transition-state theory on rev-vdW-DF2//r2SCAN+rVV10 run on clean Ru(0001) surface, reaction [C3H4F3S]* + Hf(NMe2)4 → NMe2* + [C3H4F3S]Hf(NMe2)3 (Hf(NMe2)4 = tetrakis(dimethylamido)hafnium) at a full inhibitor layer of CF3C2H4SH (bound by CF3C2H4SH → C3H4SF3* + ½ H2; 5.7 per nm²), less one molecule per cell,, 1.57 nm² cell, gas at 10 Pa (remark: not checked against measurements; a surface atom is drawn up, over an unknown barrier; from a constrained structure, not a true saddle; the final products' energy is unknown; the reference layer relaxed to a lower form; with estimated vibrations) finished: log10(net TOF / s⁻¹) at 150 °C, without competing reactions = -70.1, log10(net TOF / s⁻¹) at 250 °C, without competing reactions = -58.0, log10(net TOF / s⁻¹) at 350 °C, without competing reactions = -49.7
transition-state theory on rev-vdW-DF2//r2SCAN+rVV10 run on amorphous HfO2 with 6.7 OH per nm², reaction [C4H9S]* + LaCp3 → C5H5* + [C4H9S]La(C5H5)2* (LaCp3 = tris(cyclopentadienyl)lanthanum) at a full inhibitor layer of butanethiol (bound by BuSH + OH* → C4H9S* + H2O; 3.3 per nm²), 1.19 nm² cell, gas at 10 Pa (remark: not checked against measurements; an unconfirmed saddle; in the adsorbed product the ligand only bridges to the surface; one patch of a glass that a learned potential made; the product can fall back, so it assumes a further step that takes 1 s; with estimated vibrations) finished: log10(net TOF / s⁻¹) at 150 °C, without competing reactions = -11.0, log10(net TOF / s⁻¹) at 250 °C, without competing reactions = -11.8, log10(net TOF / s⁻¹) at 350 °C, without competing reactions = -12.4
transition-state theory on r2SCAN+rVV10 run on methyl-terminated amorphous SiO2 with residual OH (2.8 Si-CH3 and 1.4 OH per nm²), a model of SiOCH, reaction O-H* + Si(NCO)4 → O-Si(NCO)3* + HNCO at a full inhibitor layer of (dimethylamino)trimethylsilane (bound by SiMe3(NMe2) + H* → SiC3H9* + C2H7N; 0.7 per nm²), 1.45 nm² cell, gas at 10 Pa (remark: not checked against measurements; one patch of a glass that a learned potential made; the slab may have a lower form; with estimated vibrations) finished: log10(net TOF / s⁻¹) at 150 °C, without competing reactions = -14.9, log10(net TOF / s⁻¹) at 250 °C, without competing reactions = -12.6, log10(net TOF / s⁻¹) at 350 °C, without competing reactions = -11.0
transition-state theory on rev-vdW-DF2//r2SCAN+rVV10 run on bare Cu(111), reaction HfCl4 → HfCl3* + Cl* at a full inhibitor layer of CF3C2H4SH (bound by CF3C2H4SH → C3H4SF3* + ½ H2; 6.1 per nm²), 1.48 nm² cell, gas at 10 Pa (remark: not checked against measurements; a higher saddle may lie on the way; a surface atom is drawn up, over an unknown barrier; an unconfirmed saddle; the product can fall back, so it assumes a further step that takes 1 s; with estimated vibrations) finished: log10(net TOF / s⁻¹) at 150 °C, without competing reactions = -45.8, log10(net TOF / s⁻¹) at 250 °C, without competing reactions = -39.4, log10(net TOF / s⁻¹) at 350 °C, without competing reactions = -35.0
transition-state theory on optB88-vdW//r2SCAN+rVV10 run on bare TiN(100), reaction Mo(CO)6 → Mo(CO)5* + CO* at a full inhibitor layer of butanal (bound by butanal → C4H7O* + ½ H2; 5.6 per nm²), 1.78 nm² cell, gas at 10 Pa (remark: not checked against measurements; from a constrained structure, not a true saddle; the product can fall back, so it assumes a further step that takes 1 s; with estimated vibrations) finished: log10(net TOF / s⁻¹) at 150 °C, without competing reactions = -31.1, log10(net TOF / s⁻¹) at 250 °C, without competing reactions = -28.2, log10(net TOF / s⁻¹) at 350 °C, without competing reactions = -26.2
transition-state theory on optB88-vdW//r2SCAN+rVV10 run on bare W(110), reaction WF6 → WF5* + F* at a full inhibitor layer of bis(dimethylamino)dimethylsilane (bound by SiMe2(NMe2)2 → SiC4H12N* + C2H6N*; 1.3 per nm²), 1.48 nm² cell, gas at 10 Pa (remark: not checked against measurements; from a constrained structure, not a true saddle; other bonds change too; the inhibitors move aside, over an unknown barrier; the top may be a constrained point on the way into the layer; with estimated vibrations) finished: log10(net TOF / s⁻¹) at 250 °C, without competing reactions = -3.2, log10(net TOF / s⁻¹) at 400 °C, without competing reactions = -2.4, log10(net TOF / s⁻¹) at 550 °C, without competing reactions = -1.8